Calculated properties

ordered Sn0.375Si0.625 (I-42m, #121); HSE12; atomic volume: 25.0 Å^3/atom
MnMoF6 (R-3, #148); PET-OMat-S (machine-learned potential); atomic volume: 16.2 Å^3/atom
Si2CGe (I-42d); PET-OMAD-S (machine-learned potential); atomic volume: 14.8 Å^3/atom
Ti2P2TeSe (Imm2, #44), keeping the Zr2P2TeSe lattice; PBEsol (remark: without LO-TO splitting); highest-frequency Γ mode without LO–TO splitting: 373 cm-1
Fr2CsI3Cl6 (C2/m, #12); r2SCAN+D4 (remark: doubtful); direction-averaged hole mass m_h (harmonic mean): 1.479 m_0
Na3VH6 (R-3, #148), keeping the Na3CrH6 lattice; PBEsol; average DOS within approximately ±0.2 eV of the Fermi level: 0.686 states/eV per atom; spin polarisation near the Fermi level: 100 %; maximum site-projected spin moment: 1.307 Bohr magnetons
In2GaAlP4 (Cm, #8), under biaxial strain of -3.6% in the (100) plane, other dimensions fixed; r²SCAN (remark: without LO-TO splitting); highest-frequency Γ mode without LO–TO splitting: 459 cm-1
RuCu2Ag (P3m1); PBEsol; Debye temperature from elastic wave velocities: 334.9 K
ZrSn2S4Se2 (Cm, #8), +0.75% isotropic strain within the (010) plane; GLLB-SC; theoretical band gap E_g: 1.06 eV
Mg2CdZnS4 (P-4m2, #115); PBEsol; ΔE_f: -1.07 eV/atom
BaLa2Cd (P4mm, #99); HSE06; stiffness matrix element C33: 27.36 GPa; stiffness matrix element C44: 17.78 GPa; ν (Hill average): 0.237; polycrystalline P-wave velocity: 2.607 km/s; isotropic aggregate V_S: 1.531 km/s; Debye temperature from elastic wave velocities: 148.1 K
Cs2PuBr6 (P-3m1); r²SCAN; maximum site-projected spin moment: 4.452 Bohr magnetons
AlAgZn (P-6m2, #187); vdW-DF3-opt2; ΔE_f: 0.09 eV/atom
Ca2Li3 (P-3m1, #164); HISS; lowest optical phonon frequency at Γ (imaginary shown as negative): 89.63 cm-1
GaSBr (Pmn21); MACE-MPA-0+D3(BJ) (machine-learned potential); modulus of rigidity (Hill average): 10.97 GPa; isotropic Young's modulus in the Voigt–Reuss–Hill (VRH) scheme: 27.14 GPa; ν (Hill average): 0.237
CuZn2AlS4 (I-4); PBEsol; electron band mass: 0.19 m_0
CsRb2K3TeS2Se3 (P1, #1); vdW-DF3-opt1; electron band mass: 0.36 m_0
molybdenum diarsenide (C2/m, #12), -1.6% isotropic strain within the (001) plane; r²SCAN; average DOS within approximately ±0.2 eV of the Fermi level: 0.278 states/eV per atom; E_strain: 8.157 meV atom⁻¹; average in-plane stress (tensile positive): -5.121 GPa
scheelite yttrium niobate; HISS; theoretical band gap E_g: 6.40 eV [experimental value: YNbO4 (C2/c): optical gap = 4.1 eV (absorbance spectrum)]
ScTaIr2 (Pm, #6); PBEsol; atomic volume: 16.1 Å^3/atom
Hf4CuZnN2 (P-6m2, #187), keeping the Hf4AuZnN2 lattice; HSE06 (remark: doubtful: the k-mesh, or the interpolation on it, may be too coarse); average DOS within approximately ±0.2 eV of the Fermi level: 0.400 states/eV per atom
BaInP (P3m1, #156), keeping the SrInP lattice; HSE06; theoretical E_g (direct): 0.673 eV
NbWPd2 (Pmmm, #47); r²SCAN; crystallographic density D_x: 13.05 g/cm3; average nearest-neighbor distance: 2.731 Å; lattice parameter a: 2.752 Å; b lattice parameter: 4.096 Å; lattice parameter c: 5.527 Å; average nearest-neighbor distance at the 12-coordinate Pd site: 2.805 Å
ZnPd2Cu (Fm-3m, #225); HSE03 (remark: without LO-TO splitting); highest-frequency Γ mode without LO–TO splitting: 204 cm-1